At the PBEsol on HSE06 geometries level, B on Si's site next to interstitial Fe in diamond cubic Si (space group Fd-3m) (charge 0, spin 3/2, about C3v symmetry, nucleus: Si with 4 Si at 2.35 to 2.36 Å, 4.54 Å from the atom with the most spin, mean of 3 alike) (remark: the isotropic part lacks core polarization) shows a ²⁹Si Fermi contact term of -2.99 MHz and a ²⁹Si anisotropic hyperfine parameter b (with A∥ = a + 2b) of -0.40 MHz.